{"formula": "Sn2Pb2SeTe3", "sg": "C2/m, No. 12", "xc": "DFT (LDA)", "remark": "doubtful: the gap is so narrow that the bands may be inverted", "electron effective mass [m_e]": 0.10}
{"formula": "Ca4CdO5", "sg": "C2/m, No. 12", "xc": "DFT-r2SCAN", "average distance d_avg from Ca to the 6 nearest atoms [Å]": 2.391}
{"formula": "AlCu6Y2", "sg": "P-3m1, No. 164", "case": "(11-20) facet, film thickness 10.7 Å", "xc": "BLYP", "density of states N(E) averaged over approximately E_F ± 0.2 eV [states/eV per atom]": 0.599}
{"formula": "In4Se3S2", "sg": "C2/m, No. 12", "xc": "HSEsol", "density of states N(E) averaged over approximately E_F ± 0.4 eV [states/eV per atom]": 0.203}
{"formula": "RhCo4Pt3", "sg": "C2/m", "xc": "DFT-PBEsol", "total magnetic moment per atom [μB per atom]": 1.1}
{"formula": "TlCaTeI", "sg": "R3m, No. 160", "case": "I(i)× center, periodic cell with 28 atoms", "xc": "TPSS", "remark": "doubtful", "net spin magnetic moment per cell [Bohr magnetons]": 0.169, "largest on-site spin moment [Bohr magnetons]": 0.039}
{"formula": "LuScInF7", "sg": "Immm", "xc": "SevenNet-0 (machine-learned potential)", "formation enthalpy [eV atom⁻¹]": -3.6}
{"formula": "ordered AlAs0.5Sb0.5", "sg": "Pmc21, No. 26", "xc": "optB88-vdW", "minimum optical phonon frequency ω_min at the Γ point (imaginary modes negative) [cm^-1]": 50.94}
{"formula": "ordered PdGe0.5Si0.5", "sg": "P4mm, No. 99", "xc": "r2SCAN+D3(BJ)", "density of states N(E) averaged over approximately E_F ± 0.4 eV [states/eV per atom]": 0.255}
{"formula": "AlCuRu", "sg": "F-43m, No. 216", "xc": "DFT-PBEsol", "formation enthalpy [eV atom⁻¹]": 0.2}
{"formula": "Zr2HfSe2Te4", "sg": "Cm, No. 8", "case": "sheet, 1 layer thick", "xc": "r2SCAN+D3(BJ)", "formation enthalpy [eV atom⁻¹]": -1.1}
{"formula": "ordered TiBr0.5I2.5", "sg": "Amm2, No. 38", "xc": "r2SCAN+D3(BJ)", "a [Å]": 6.607, "unit-cell edge length b [Å]": 12.37, "unit cell dimension c [Å]": 6.996}
{"formula": "MoTa3", "sg": "P4/nmm, No. 129", "case": "(100) facet, film thickness 9.7 Å", "xc": "DFT-PBEsol", "density of states N(E) averaged over approximately E_F ± 0.2 eV [states/eV per atom]": 1.223}
{"formula": "inverse spinel NiFe2O4", "sg": "Imma", "xc": "HSE12s", "computed largest spacing between adjacent energy levels near the Fermi level [eV]": 3.356, "computed E_gap (HOMO-LUMO) [eV]": 3.356, "largest on-site spin moment [Bohr magnetons]": 4.304, "lab value": "NiFe2O4 (inverse spinel, Fd-3m): ordered moment = 4.73 μB (for Fe, octahedral B site, neutron diffraction)"}
{"formula": "Ti2PbSnO6", "sg": "I4mm, No. 107", "xc": "PET-MAD-S 1.6+D3(BJ) (machine-learned potential)", "elastic Debye temperature θ_D [K]": 350.4}
{"formula": "CaSn2S5", "sg": "P-1", "case": "(110) surface, 7.7 Å film", "xc": "HISS", "ionization potential (IP) [eV]": 7.3}
{"formula": "Al4AgCo2", "sg": "R3m, No. 160", "xc": "EAM (force field)", "remark": "doubtful: it relaxed to a cell whose proportions differ from the given one's by over 8%", "modulus of rigidity (Hill average) [GPa]": 41.95, "isotropic Young's modulus in the Voigt–Reuss–Hill (VRH) scheme [GPa]": 110.7, "C11 [GPa]": 175.5, "C12 [GPa]": 81.27, "C13 [GPa]": 65.85, "C33 [GPa]": 150.0}
{"formula": "SnAl2ZnO6", "sg": "R3, No. 146", "case": "Zn(Al)× center (site 2 of 2), periodic cell with 40 atoms", "xc": "DFT-PBEsol", "computed largest spacing between adjacent energy levels near the Fermi level [eV]": 2.587, "computed E_gap (HOMO-LUMO) [eV]": 0.000}
{"formula": "SnHgAg2Te4", "sg": "I-42m, No. 121", "case": "Te(Ag)× center, periodic cell with 32 atoms", "xc": "mBEEF", "computed E_gap (HOMO-LUMO) [eV]": 0.000}
{"formula": "Pt4BaAs6", "sg": "C2/c, No. 15", "case": "Si(As) center (site 1 of 3), Si doping level: 8.33%", "xc": "DFT-r2SCAN", "a [Å]": 8.751, "unit-cell edge length b [Å]": 8.361, "unit cell dimension c [Å]": 12.05, "average nearest-neighbor distance at the 4-coordinate dopant site [Å]": 2.442, "volume change per atom [%]": -0.413}
{"formula": "MnCo3Al2", "sg": "P4/mmm", "xc": "PET-OMat-S (machine-learned potential)", "bulk modulus B [GPa]": 177}
{"formula": "Al2Ga4PAs5", "sg": "R3, No. 146", "xc": "DFT-PBEsol", "directionally averaged hole effective mass (harmonic mean) [m_e]": 0.179}
{"formula": "GaHf4AsN2", "sg": "P-6m2, No. 187", "case": "(11-20) facet, film thickness 6.6 Å", "xc": "DFT-PBEsol", "density of states N(E) averaged over approximately E_F ± 0.2 eV [states/eV per atom]": 0.541}
{"formula": "VSe2", "sg": "Cmce, No. 64", "case": "sheet, 1 layer thick", "xc": "HSE06+D3(BJ)", "E_vac − E_CBM [eV]": 5.4}
{"formula": "VYO4", "sg": "C2/c, No. 15", "case": "Nb(Y) center, 1-in-4 replacement", "xc": "B3PW91", "computed E_gap (HOMO-LUMO) [eV]": 2.146, "net spin magnetic moment per cell [Bohr magnetons]": 2, "largest on-site spin moment [Bohr magnetons]": 0.923}
{"formula": "Po3Bi2", "sg": "R-3m", "case": "sheet, 1 layer", "xc": "r2SCAN+D3(BJ)", "average nearest-neighbor distance [Å]": 3.174, "distance between the outermost atomic planes [Å]": 7.784, "a [Å]": 4.459}
{"formula": "SnAg2BeSe4", "sg": "I-4, No. 82", "case": "(100) facet, film thickness 8.8 Å", "xc": "N12-SX", "remark": "doubtful: it includes the strain energy of another functional's geometry", "surface energy per unit area [J m⁻²]": 0.5}
{"formula": "Ba2SrSeO6", "sg": "Fm-3m", "case": "(110) surface, 11.8 Å film", "xc": "r2SCAN+SOC", "ionization potential (IP) [eV]": 4.8}
{"formula": "HgGe2S2", "sg": "R-3m, No. 166", "xc": "DFT-HSE06", "computed largest spacing between adjacent energy levels near the Fermi level [eV]": 0.617, "computed E_gap (HOMO-LUMO) [eV]": 0.617}
{"formula": "BiPd9Hf2", "sg": "P4/mmm, No. 123", "case": "V(Pd)× center (site 4 of 4), 24-atom host supercell, chemical potentials taken from the elemental phases", "xc": "r2SCAN+SOC", "remark": "doubtful: it includes the strain energy of another functional's geometry", "formation enthalpy [eV]": 1.5}
{"formula": "CrInFBr2", "sg": "P4/mmm, No. 123", "case": "In(Cr)× center, periodic cell with 30 atoms", "xc": "DFT-r2SCAN", "density of states N(E) averaged over approximately E_F ± 0.4 eV [states/eV per atom]": 0.125, "net spin magnetic moment per cell [Bohr magnetons]": 19, "largest on-site spin moment [Bohr magnetons]": 3.201}
{"formula": "ordered In0.25Al0.75P", "sg": "Cm, No. 8", "case": "(010) facet, film thickness 5.9 Å", "xc": "DFT-HSE06", "computed bandgap energy [eV]": 2.0}